Task: estimate the hybrid DFT (HSE06) result for substitutional N at the O site in low-density amorphous InGaZnO4 (ρ = 5.24 g/cm³) (threefold O site in the pristine host, with Zn at 2.00 Å and In at 2.04 and 2.05 Å) (remark: a learned potential made the glass; not checked against measurements, and a related check on crystals missed; the RPA puts such levels lower in energy; one site in one model).
Answer: transition level below conduction band (+1/-1) 0.68 eV

Task: estimate the DFT (r2SCAN) result for a Si dangling bond (backed by two Ge and one Si) with added SH near the interface of HfO2/SiO2 on Si0.75Ge0.25(001) strained to Si (in Si0.75Ge0.25, 0.6 Å from interface 4 (lower (001) face of Si0.75Ge0.25, against SiO2)) (remark: one site in one model; the site was built around H, so may be tight; a lower structure may be missing; not checked against measurements).
Answer: binding energy (positive if bound) relative to a free SH radical (charge 0 before and after) 2.32 eV, binding energy (positive if bound) relative to a free SH radical (Fermi level at the VBM of Si0.75Ge0.25) 2.32 eV, binding energy (positive if bound) relative to a free SH radical (Fermi level at mid-gap of Si0.75Ge0.25) 2.31 eV and binding energy (positive if bound) relative to a free SH radical (Fermi level at the CBM of Si0.75Ge0.25) 2.03 eV

Q: What does DFT (LDA) give for monoclinic (P21/c) ZrO2 with Gd on 6.25% of the cation sites and compensating vacancies on 1.56% of the O sites (clamped to the polar phase's (001) plane at +1% biaxial strain, in its own lowest orientation, one quasi-random Zr30Gd2O63 cell) (remark: not checked against measurements; 4f levels left out)?
A: The theoretical band gap (counting any defect levels) is 3.63 eV.

Task: estimate the DFT (r2SCAN) result for an added Ru atom in a-SiBCN (8% H) (defect charge +1, ensemble average over cells) (remark: not checked against measurements; the glass is a bond-switching model; the guest binds to a flaw of the glass in some cells; charge or spin leaves the guest in some cells; an electronic state is unsure).
Answer: barrier to migrate 10 Å from its lowest site 3.19 eV

Q: What does optB88-vdW//rev-vdW-DF2 give for cyclo[C(C(CH)(CH3))CHCHC(CH2)CHCH]* → cyclo[C(C(C)(CH3))CHCHC(CH2)CHCH]* + H* on Ru(0001) (remark: not checked against measurements)?
A: The reaction energy (each species adsorbed separately) is -0.35 eV.

Q: What does PBE0-D3(BJ) give for gaseous Zn(CH2tBu)Cl?
A: The Zn-C distance (centre to ligand) is 1.926 Å, the Zn-Cl distance (centre to ligand) is 2.095 Å, the intrinsic atomic orbital charge on the central Zn is 1.21 e and the Bader charge on the central Zn is 0.91 e.

Q: What does DFT (LDA) give for w-AlN:Lu with Lu at 33.3% of cation sites ((0001) monodomain film, in-plane biaxial strain +2%, a single quasi-random Al32Lu16N48 configuration) (remark: the same calculation in r2SCAN+rVV10 missed its lab check)?
A: The piezoelectric constant d33,f of a clamped film (along its normal) is 16.07 pm/V.

Q: What does rev-vdW-DF2 give for the reaction HCN* → CN* + H* on Si-terminated NiSi2(111)?
A: The C-H distance in the transition state (breaking bond) is 1.31 Å, the magnitude of the transition state's imaginary frequency (rigid slab) is 505 cm-1, the net Bader charge on the adsorbate in the transition state is -0.78 e and the zero-point correction to the forward barrier is -0.17 eV.

Task: estimate the DFT (r2SCAN) result for m-HfO2 (013) twin boundary (remark: not checked against measurements; a lower structure may exist; may depend on the cell's size).
Answer: work of separation to the crystal's plain, relaxed faces 2.27 J/m²

Q: What does r2SCAN ΔSCF on r2SCAN+rVV10 geometries give for a C atom (bonded to 3 H and C; one of 2 alike) of intact adsorbed AlMe2(OiPr) on amorphous Si3N4 surface with 4.3 NH2 and 4.3 NH groups per nm² (coverage = 0.86/nm2) (remark: not checked against measurements; one small patch, and a learned potential made the glass; the surface is metastable, as it has a lower form)?
A: The core-level C 1s binding-energy shift (relative to C bonded to 3 H and C in gaseous AlMe2(OiPr)) is -1.85 eV, the initial-state part of the C 1s shift (relative to C bonded to 3 H and C in gaseous AlMe2(OiPr)) is -0.83 eV and the final-state (screening) part of the C 1s shift (relative to C bonded to 3 H and C in gaseous AlMe2(OiPr)) is -1.02 eV.

Task: estimate the r2SCAN+rVV10 result for the reaction PH2* → PH* + H* (decomposition of an adsorbed fragment; the group's H moves to a surface Si atom that is two bonds from its site, and its P atom bonds to a surface Si atom that is bonded to its site) at the two atoms of one dimer (Si-PH2 and Si-H) on otherwise clean Si(001)-2×1 in which one P atom sits in the nearest like top site that has no bond to the site (in-plane supercell area 2.36 nm²) (remark: not checked against measurements; a bare dimer is flat rather than buckled in some state; its electronic state is in doubt).
Answer: reaction energy -0.22 eV

Q: What does LAK on r2SCAN geometries give for a Ga atom (bonded to 5 O; 2.70 Å from the defect) at interstitial H (charge -1; as a hydroxyl; nearest metals Ga at 2.4 Å, Ga at 2.5 Å, In at 2.7 Å, In at 2.7 Å and Ga at 2.7 Å) in amorphous In-Ga-O with In:Ga = 1:1 (remark: such values missed their lab check; a learned potential made the glass; metals trap two of the electrons, and in HSE06 such forms are almost never as stable as charge +1; includes a lasting rearrangement of the glass)?
A: The quadrupole coupling C_Q of ⁷¹Ga is -15.0 MHz.